{"compound": "rubidium bisulfide", "space_group": "P2₁/m", "system": "same cell size and shape as CsHS", "method": "LDA", "calculated lowest direct bandgap [eV]": 2.634}
{"compound": "1T-platinum disulphide", "system": "pressurized to 3 GPa", "method": "M06-SX", "calculated lowest direct bandgap [eV]": 1.615}
{"compound": "InSb₂O₄Br", "space_group": "P4/mmm", "method": "GGA-PBEsol", "calculated lowest direct bandgap [eV]": 1.657}
{"compound": "SrAuH3", "space_group": "R3m", "system": "on the lattice of BaAuH3", "method": "r²SCAN", "calculated lowest direct bandgap [eV]": 2.818}
{"compound": "LiZn₂InO₄", "space_group": "I4̄2m", "method": "HSE", "calculated lowest direct bandgap [eV]": 2.670}
{"compound": "Ba₄Zn₃HgAs₄", "space_group": "P1", "method": "LDA", "calculated lowest direct bandgap [eV]": 0.774}
{"compound": "BeMgGeTe₄", "space_group": "I4̄", "method": "r²SCAN", "calculated lowest direct bandgap [eV]": 1.455}
{"compound": "HfTeH₂", "space_group": "R3m", "method": "TPSS", "calculated lowest direct bandgap [eV]": 1.020}
{"compound": "LiCuGa₂Se₄", "space_group": "I4̄2m", "system": "-0.5% uniaxial strain parallel to [100]", "method": "AM05", "calculated lowest direct bandgap [eV]": 0.569}
{"compound": "AlB₂N₃", "space_group": "P3m1", "system": "+0.5% uniaxial strain parallel to [112̄0]", "method": "HSE", "calculated lowest direct bandgap [eV]": 5.727}
{"compound": "SrBe₂PAs", "space_group": "I4mm", "method": "PBEsol+D3(BJ)", "calculated lowest direct bandgap [eV]": 0.639}
{"compound": "BaMgAsF", "space_group": "P4/nmm", "method": "GLLB-SC", "calculated lowest direct bandgap [eV]": 3.136}
{"compound": "berndtite (stannic sulfide)", "space_group": "P3̄m1", "system": "[0001], [112̄0] shear strain component = +2.25%", "method": "LMBJ", "calculated lowest direct bandgap [eV]": 2.744, "experiment": "unstrained SnS2 (CdI2 type (C6), P-3m1): smallest direct gap = 2.88 eV (direct transition, optical absorption)"}
{"compound": "Cu₂InGaSe₂Te₂", "space_group": "C2", "system": "under biaxial strain of -3% in the (001) plane", "method": "HSE", "calculated lowest direct bandgap [eV]": 0.931, "strain energy E_s [meV per atom]": 15.49, "half-trace of the in-plane stress tensor (compression negative) [GPa]": -3.200}
{"compound": "chalcopyrite beryllium silicon nitride", "method": "GW (G₀W₀@r²SCAN)", "calculated lowest direct bandgap [eV]": 5.363}
{"compound": "YCuSSe", "space_group": "Cmm2", "method": "evGW0@PBEsol", "calculated lowest direct bandgap [eV]": 1.836}
{"compound": "LiBaSb", "space_group": "P6̄m2", "system": "same cell size and shape as LiBaAs", "method": "HSE06@PBE", "calculated lowest direct bandgap [eV]": 0.970}
{"compound": "KNaCdS₂", "space_group": "P2/c", "system": "same cell size and shape as KAgCdS₂", "method": "HSE", "calculated lowest direct bandgap [eV]": 2.576}
{"compound": "YCuS₂", "space_group": "R3̄m", "method": "HSE", "calculated lowest direct bandgap [eV]": 3.703}
{"compound": "BaSrHgP2", "space_group": "Cmc21", "method": "r²SCAN", "calculated lowest direct bandgap [eV]": 0.692}
{"compound": "Mg₂ZnO₃", "space_group": "I4/mmm", "system": "+1.6% uniaxial strain parallel to [001]", "method": "GGA-PBEsol", "calculated lowest direct bandgap [eV]": 3.273}
{"compound": "Ca₃Mg₂Cu₂As₄", "space_group": "P3̄m1", "method": "HISS", "calculated lowest direct bandgap [eV]": 1.867, "hole conductivity effective mass (directional harmonic mean) [m_0]": 0.193}
{"compound": "Cd₂Zn₂SSe₃", "space_group": "R3m", "method": "evGW0@r²SCAN", "calculated lowest direct bandgap [eV]": 1.774}
{"compound": "WCl6", "space_group": "R-3", "system": "at 2 GPa", "method": "revM11", "calculated lowest direct bandgap [eV]": 7.426}
{"compound": "B2PSb", "space_group": "P-4m2", "system": "on the lattice of B2PAs", "method": "GGA-PBEsol", "calculated lowest direct bandgap [eV]": 0.646}
{"compound": "ScAg3As2O8", "space_group": "C2/m", "method": "LDA", "calculated lowest direct bandgap [eV]": 1.095}
{"compound": "LiLa₂NbO₆", "space_group": "P2₁/c", "system": "under biaxial strain of -0.5% in the (001) plane", "method": "HISS", "calculated lowest direct bandgap [eV]": 5.939}
{"compound": "TeSeO₆", "space_group": "R3̄", "system": "+2.4% uniaxial strain parallel to [0001]", "method": "GW (G₀W₀@HSE06)", "calculated lowest direct bandgap [eV]": 3.080}
{"compound": "lithium aluminum disulfide", "space_group": "I4̄2d", "method": "DSH", "calculated lowest direct bandgap [eV]": 5.538}
{"compound": "Na₂TaBiO₆", "space_group": "R3", "system": "under biaxial strain of +1.6% in the (0001) plane", "method": "rev-vdW-DF2", "calculated lowest direct bandgap [eV]": 1.457}
{"compound": "lanthanum lutetium oxide", "space_group": "P6̄m2", "method": "DD-r²SCANH", "calculated lowest direct bandgap [eV]": 4.850, "experiment": "LaLuO3 (perovskite, Pnma): optical gap = 5.6 eV"}
{"compound": "ZrTiHf2O8", "space_group": "C222", "system": "on the lattice of ZrTiGe2O8", "method": "r²SCANh", "calculated lowest direct bandgap [eV]": 4.781}